- Au₃Cu₂ (001) surface (C2/m), 13.4 Å thin film: r2SCAN meta-GGA γ_surf 1.2 J m⁻²; vs lab value: Cu0.4Au0.6 (alloy): mean surface energy = 0.91 J/m² (1123 K)
- LaPdCuSn₂ (100) surface (P2₁/m), 9.1 Å thin film: mBEEF (remark: doubtful: it includes the strain energy of another functional's geometry) γ_surf 1.0 J m⁻²
- YGa₃Al₂ (112̄0) surface (P3̄m1), 6.8 Å thin film: MACE-MPA-0 (machine-learned potential) γ_surf 0.8 J m⁻²
- Hf₂Ni₂GaBi (100) surface (I4̄2d), 8.5 Å thin film: r2SCAN+rVV10 γ_surf 2.1 J m⁻²
- Au₄ZnGe (010) surface (Fddd), 4.5 Å thin film: r2SCAN meta-GGA (remark: doubtful: it includes the strain energy of another functional's geometry) γ_surf 0.8 J m⁻²
- Y₆PdBi₂ (101̄0) surface (P6̄2m), 21.7 Å thin film: SOGGA (remark: doubtful: it includes the strain energy of another functional's geometry) γ_surf 1.0 J m⁻²
- Ba4CaZn (P4/mmm), (101) surface, 8.0 Å film: r2SCAN meta-GGA γ_surf 0.4 J m⁻²
- ordered Sr₀.₅Ca₀.₅NbO₃ (100) surface (I4̄2m), 5.6 Å thin film: HSE06 hybrid DFT (remark: doubtful: it includes the strain energy of another functional's geometry) γ_surf 1.2 J m⁻²
- TiV (001) surface (P4/nmm), 6.4 Å thin film: MEAM (force field) γ_surf 2.9 J m⁻²
- BaCu4P2 (C2/m), (110) surface, 7.6 Å film: HSE06 hybrid DFT (remark: doubtful: it includes the strain energy of another functional's geometry) γ_surf 0.7 J m⁻²
- ordered Rb₂S₀.₅Se₀.₅ (101) surface (P4/mmm), 9.0 Å thin film: HSE06 hybrid DFT γ_surf 0.1 J m⁻²
- MgPtPd4 (Cmmm), (010) surface, 11.6 Å film: HISS (remark: doubtful: it includes the strain energy of another functional's geometry) γ_surf 1.4 J m⁻²
- ScPdAg (001) surface (Cmcm), 10.7 Å thin film: SevenNet-0 (machine-learned potential) γ_surf 1.1 J m⁻²
- NbFeGe (Pnma), (010) surface, 7.6 Å film: PET-OMat-S (machine-learned potential) γ_surf 2.1 J m⁻²
- RhCu₅ (100) surface (Cmmm), 7.3 Å thin film: HSE06 hybrid DFT (remark: doubtful: it includes the strain energy of another functional's geometry) γ_surf 1.6 J m⁻²
- RhNi2Te6 (P-31m), (11-20) surface, 6.7 Å film: r2SCAN meta-GGA γ_surf 0.6 J m⁻²
- YAu₃Ga₂ (100) surface (C2/m), 22.9 Å thin film: WC (remark: doubtful: it includes the strain energy of another functional's geometry) γ_surf 1.3 J m⁻²
- BaCa₂Mg₂Sn₂ (101̄1) surface (R3̄m), 13.0 Å thin film: HSE06 hybrid DFT (remark: doubtful: it includes the strain energy of another functional's geometry) γ_surf 0.8 J m⁻²
- CaPdZn₂Ge (100) surface (Imm2), 4.1 Å thin film: DFT (PBEsol) γ_surf 1.0 J m⁻²
- BaThSb₂ (112̄0) surface (R3̄m), 9.2 Å thin film: HSE06 hybrid DFT (remark: doubtful: it includes the strain energy of another functional's geometry) γ_surf 0.8 J m⁻²
- Hf₂ZrRhAu₂Al₃ (010) surface (Amm2), 17.4 Å thin film: MACE-MPA-0 (machine-learned potential) γ_surf 1.7 J m⁻²
- RbHgSbSe₃ (001) surface (P2₁/c), 4.2 Å thin film: PET-OMAD-S (machine-learned potential) γ_surf 0.2 J m⁻²
- Ti₂Co₃Ge (101̄0) surface (P6₃/mmc), 12.5 Å thin film: DFT-LDA (remark: doubtful: it includes the strain energy of another functional's geometry) γ_surf 3.0 J m⁻²
- Sc₈RuCu₂ (110) surface (C2/m), 8.9 Å thin film: HSE06 hybrid DFT (remark: doubtful: it includes the strain energy of another functional's geometry) γ_surf 1.6 J m⁻²